Calculated properties

With DFT-r2SCAN, we obtain for La- and W-codoped o-Hf0.5Zr0.5O2 (Pca2₁), La at 12.5% and W at 6.25% of the cation sublattice (stress-free, one quasi-random Hf13Zr13La4W2O64 cell, single domain, axis 1 the long one and 3 along the polarization as counted from fluorite) (remark: not checked against measurements) a piezoelectric stress constant e33 of -1.93 C m⁻², a piezoelectric stress constant e31 of -2.97 C m⁻², a piezoelectric stress constant e32 of -1.39 C m⁻², a piezoelectric stress constant e15 of -0.31 C m⁻² and a piezoelectric stress constant e24 of 0.28 C m⁻².

With DFT-HSE06, we obtain for interstitial N in wurtzite ZnO (charge +1, spin 1, about Cs symmetry, nucleus: N with 1 O at 1.25 Å and 2 Zn at 2.07 Å, part of the defect and with the most spin) a nitrogen-14 hyperfine interaction tensor eigenvalue closest to zero of -15.3 MHz, a ¹⁴N principal hyperfine coupling constant (middle by magnitude) of 28.1 MHz, a ¹⁴N hyperfine A-tensor eigenvalue with the largest absolute value of 43.2 MHz and a core-polarization correction to the ¹⁴N Fermi-contact hyperfine coupling of -32.6 MHz.

With LC-ωPBE-D3(BJ)/SMD//B3LYP-D4, we obtain for the process HCl + In(OH)2(SbH2)(H2O) → InCl(OH)2(H2O) + SbH3 in the aqueous phase (undissociated molecules at 1 mol/L in pure water, no explicit solvent) (remark: checked against only a few measurements) a ΔG of reaction (25 °C) of -38.3 kJ/mol.

Calculations on the etch step (*N)2(*NH)Si(NH2) + FNO(g) → (*N)2(*NH)SiF + NH2(NO)(g) (FNO replacing NH2) on NH2/NH-terminated β-Si3N4(0001) (6.0 and 6.0 nm⁻², respectively) (1.50 nm² cell) with r²SCAN+rVV10 yield a Si-F separation at the saddle point (bond formed in the reaction) of 1.98 Å, a N-N distance at the transition state (a bond that the reaction forms) of 1.69 Å, a fluorine-nitrogen distance in the transition-state geometry, for the bond that breaks of 2.16 Å, a silicon-nitrogen distance in the transition-state geometry, for the bond that breaks of 1.87 Å and a lower limit of the imaginary vibrational frequency at the transition state of 88 cm⁻¹.

Calculations on a freestanding (111)-oriented monoclinic ZrO2 (P21/c) thin film with a thickness of 3 cation layers (with 4 × (O replaced by 2 F) on each face per 49 Å² cell) with one-shot HSE06 on r²SCAN+rVV10 orbitals and geometries (remark: not checked against measurements; the k-mesh can miss a band edge) yield an electron affinity E_vac − E_C (bulk E_C, avg. of both faces) of 5.01 eV.

Calculations on the reaction GeH4 → GeH3* + H* (dissociative adsorption) on bare Ir(111) surface (1.02 nm² cell) with r²SCAN+rVV10 (remark: not checked against measurements) yield a ΔE_rxn from the separated reactants to the product, at the most favourable site found of -1.72 eV.

With optB88-vdW//rev-vdW-DF2, we obtain for Al(N(CH3)2)2(Me-amd) adsorbed on Al-terminated θ-CuAl2(001) (Me-amd: N,N'-dimethylacetamidinate) (remark: the same calculation in rev-vdW-DF2 missed its lab check) an adsorption energy (negative values indicate binding) of -2.68 eV and a ΔE_f [Al(s), CH4(g), NH3(g), H2(g) reference] of 3.63 eV.

Calculations on Rh on Co's site in Co in Fm-3m with DFT-PBEsol (remark: the same calculation in RPBE missed its lab check) yield a relaxation volume of 4.2 Å3, a slope of the defect formation energy versus biaxial strain in the (111) plane (tensile positive) of -92 meV/% and a strain derivative of the defect formation energy under uniaxial tension along [100] of -17 meV/%.

With r²SCAN+rVV10, we obtain for the reaction HfCpCl3 → Hf(C5H5)Cl2* + Cl* (HfCpCl3 = trichloro(cyclopentadienyl)hafnium) on pristine Ru(0001) (1.01 nm² cell) (remark: not checked against measurements) an adsorbed-product state energy with respect to the isolated reactants of -3.20 eV.

Calculations on the aqueous cleavage of the Si-As bond of SiH2(OH)-AsH2 (a cluster model of arsenic-doped silicon) by HF2⁻ (3 further explicit waters, etchant at 1 mol/L, associative path) with ωB97M-V/SMD//B3LYP-D4 (remark: this method missed its lab check) yield a relative electronic energy of the pre-reactive complex (separated reactants set to zero) of -35.7 kJ/mol, an electronic energy of transition state 1 (silicon–fluorine bond formation) referenced to the infinitely separated reactants of -12.2 kJ/mol, an electronic energy of the adduct intermediate relative to the separated reactants of -27.0 kJ/mol, an electronic energy of the second transition state (Si–As bond breaking with hydrogen transfer) with respect to the isolated reactants of -12.1 kJ/mol and a ΔE_elec of the product complex vs. separated reactants of -132.3 kJ/mol.

With BEEF-vdW on rev-vdW-DF2 geometries, we obtain for an ordered monolayer of the amine C6H7N (R-NH2 → RNH2*, R = phenyl) on clean TiN(100) surface (remark: not checked against measurements; a small difference, which magnifies errors) a differential reaction energy per molecule from 3.20 to 3.74 molecules/nm² (negative = favorable) of -0.3 eV and a differential reaction energy per molecule from 3.74 to 4.48 molecules/nm² (negative = favorable) of 0.0 eV.

Calculations on the gas-phase reaction TeH(NiPr2) → TeH + NiPr2 with CCSD(T)//PBE0-D3(BJ) (remark: not checked against measurements; spin-orbit coupling is treated only roughly) yield a bond dissociation enthalpy (BDE) at 298 K of 164.0 kJ/mol.